{"formula": "bixbyite In2O3", "case": "complex formed by a Zr dopant on an In site and a Mg dopant on an In site, charge +1, spin 1/2, on the In site with 6 O at a mean 2.18 Å and the In site with 6 O at a mean 2.19 Å, about C1 symmetry, nucleus: In with 6 O at 2.12 to 2.29 Å, 2.29 Å from the atom with the most spin", "xc": "DD-PBE0 on HSE06 geometries", "quadrupole coupling eQVzz/h of ¹¹⁵In [MHz]": 184, "net spin on the atom (in its Voronoi cell) [electrons]": -0.005}
{"formula": "InGaZnO4", "sg": "P2/m, monoclinic", "case": "complex formed by antisite Zn on the Ga sublattice and a W dopant on an In site, Ga and Zn ordered in rows, charge +1, spin 1/2, on the In site with 6 O at a mean 2.19 Å, about C1 symmetry, nucleus: In with 6 O at 2.14 to 2.31 Å, 3.34 Å from the atom with the most spin, mean of 2 alike", "xc": "PBEsol on HSE06 geometries", "quadrupole coupling eQVzz/h of ¹¹⁵In [MHz]": 215, "net spin on the atom (in its Voronoi cell) [electrons]": 0.025}